Calculated properties

LaClAt<sub>2</sub> (R3m, no. 160), under biaxial strain of +3% in the (0001) plane, other dimensions fixed / HSE06+D3 / mean NN distance 3.240 Å / minimum first-shell coordination distance d<sub>min</sub> of Cl 2.892 Å / longest Cl–neighbour distance in the first coordination sphere 2.892 Å
Cu<sub>2</sub>C<sub>3</sub>S<sub>3</sub> (P-1, no. 2), at 6 gigapascals / DFT (r2SCAN) / average volume per atom 13.1 Å³ per atom
Ti<sub>2</sub>Nb<sub>2</sub>B<sub>3</sub> (titanium niobium boride) (R-3m, no. 166) / DFT (r2SCAN) / average volume per atom 13.1 Å³ per atom
MoNbAs3 (C2/m), -2.4% biaxial strain in the (100) plane, other dimensions held / DFT-PBEsol / DOS near E<sub>F</sub> (about ±0.2 eV) 0.469 states/eV per atom / strain energy E<sub>s</sub> 19.94 meV per atom / mean biaxial stress (tension positive) -7.900 GPa
CaBeAsH (P3m1, no. 156) / HSE06+BSE / refractive index at λ = 589 nm from the Bethe–Salpeter equation 3.418
intermetallic ScMnPt<sub>4</sub> (F-43m, no. 216) / DFT (LDA) / DOS near E<sub>F</sub> (about ±0.2 eV) 0.745 states/eV per atom / DOS spin polarization near E<sub>F</sub> -36.50 % / max. atomic spin moment m<sub>s</sub> 3.936 μB
LaYScGaC (Pmmm, no. 47), under biaxial strain of +1.6% in the (001) plane, other dimensions fixed / PET-OMat-S (machine-learned potential) / strain energy E<sub>s</sub> 6.130 meV per atom / mean biaxial stress (tension positive) 2.603 GPa
intermetallic Pt<sub>3</sub>AuBi<sub>8</sub> (R-3, no. 148) / PET-MAD-S 1.6 (machine-learned potential) / formation energy -0.21 eV/atom
Ba<sub>3</sub>Sc<sub>2</sub>ZrO<sub>9</sub> (barium scandium zirconium oxide) (P-3m1, no. 164) / TM (remark: doubtful: it includes the strain energy of another functional's geometry) / formation energy -3.11 eV/atom
Ca2OSe (P4/nmm) / hybrid DFT (HSE06) / calculated band gap 3.55 eV
intermetallic Co<sub>2</sub>RuAl<sub>4</sub> (R3m, no. 160) / DFT-PBEsol (remark: doubtful: the average over energy may be far from the value at the Fermi level itself, and can even change the other way) / DOS near E<sub>F</sub> (about ±0.2 eV) 0.682 states/eV per atom
MnSeTe (P3m1) / rVV10 / C<sub>12</sub> 24.50 GPa / C<sub>13</sub> 28.92 GPa / C<sub>33</sub> 38.87 GPa / C<sub>44</sub> 11.75 GPa / max. atomic spin moment m<sub>s</sub> 3.167 μB / polycrystalline Poisson's ratio ν (Hill average) 0.323
Ba1 Ca1 Hg1 P2 (P1), P1 configuration, 64% heteroatomic pairs / hybrid DFT (HSE06) / calculated band gap 1.04 eV
intermetallic Ca<sub>8</sub>Li<sub>6</sub>AlCd (Cmmm, no. 65) / DFT (r2SCAN) / DOS near E<sub>F</sub> (about ±0.4 eV) 0.734 states/eV per atom
WPtNi2Al4 (R3m), +2.25% uniaxial strain along [11-20], other dimensions held / DFT (LDA) / calculated band gap 0.00 eV
BaMgPF (P4/nmm, no. 129) / hybrid DFT (HSE06) / calculated band gap 2.49 eV